DFT results

## PdZrSc (No. 63)
r2SCAN results
width of the hyperbolic region: 0.00 eV
average interband ε₂ between 800 and 2500 nm: 51